CeRh3B in Pm-3m, (100) surface; r2SCAN+rVV10; E_vac − EF: 3.33 eV
Al₄HfMo₂ in I4/mmm; DFT (r2SCAN); total magnetic moment per atom: 0.00 Bohr magnetons per atom
AgZn7Hf8F48 in P-1; DFT (r2SCAN); bulk elastic modulus: 14 GPa
Ga2BiTe in P-3m1; r2SCAN+rVV10; bulk elastic modulus: 31 GPa
Cu₄MnSn in F4̄3m; DFT (r2SCAN); crystal density: 8.56 g/cm3; decomposition energy ΔEd (compound minus competing phases): 5 meV atom⁻¹; cohesive energy per atom: 3.72 eV/atom; total density of states (TDOS) at EF: 0.15 per eV per atom
cesium tetraiodocadmate in Pnma; hybrid DFT (HSE06); calculated band gap Eg: 3.90 eV
ordered CdSn₀.₅Si₀.₅N₂ in Pmn2₁; hybrid DFT (HSE06); V/N: 13.5 A^3/atom
half-Heusler PtSnTi in F4̄3m; DFT (r2SCAN); crystal density: 10.13 g/cm3; decomposition energy ΔEd (compound minus competing phases): -257 meV atom⁻¹; cohesive energy per atom: 5.45 eV/atom
Mg₃O₁₂V₄Y in P1; DFT (r2SCAN) (remark: with most of the surface rearranged); elongation of the equilibrium morphology: 1.04; Wulff shape flatness: 1.04; area fraction of the dominant facet family in the Wulff shape: 13 %
SrZnOS in P63mc, (21-30) surface; DFT (r2SCAN); E_surf: 0.69 J m⁻²
Li₄Ni₂O₁₀Si₃ in C2/c, neutral O vacancy, O-rich conditions; r2SCAN+U; energy of formation: 5.55 eV
CaSc2O4 in Fd-3m; hybrid DFT (HSE06); calculated minimum direct band gap: 5.82 eV
NiPdAs in P-62m; DFT (r2SCAN); formation energy: -0.31 eV/atom
CaCdHf₂O₆ in R3, neutral O vacancy, O-rich conditions; DFT (r2SCAN); energy of formation: 5.37 eV
ordered ZnSnAs₀.₅P₁.₅ in C2; derived from a search for surface states (r2SCAN+rVV10) (remark: may differ on a face or cut of like energy); semi-local surface gap normalised to the bulk value, Eg,surf/Eg,bulk: 66 %
Zr5O2N in C2/c; DFT (r2SCAN); formation energy: -1.94 eV/atom
HgTl₂ in I4/mmm; r2SCAN+rVV10; formation energy: 0.00 eV/atom
AlCdSSb in Pna2₁; DFT (r2SCAN); crystal density: 4.52 g/cm3; decomposition energy ΔEd (compound minus competing phases): 33 meV atom⁻¹; cohesive energy per atom: 3.11 eV/atom
delta-Al₃Ni₂ in P3̄m1, (011̄1) surface plane, non-spin-polarized; DFT (r2SCAN); E_surf: 1.84 J m⁻²
Ba₁₆Co₁₅FeO₄₈ in P1; r2SCAN+U; formation energy: -1.97 eV/atom
Nb4NiB in P4/mcc; DFT (r2SCAN); V/N: 14.6 A^3/atom
lanthanum niobate in P2₁/c; hybrid DFT (HSE06); formation energy: -3.24 eV/atom
CaO₁₀V₄ in P1̄; r2SCAN+U (remark: the magnetic order is undecided); total magnetic moment per atom: 0.13 Bohr magnetons per atom
Ce₂NiRh₃ in R3̄m, (202̄5) surface plane; DFT (r2SCAN); E_surf: 1.46 J m⁻²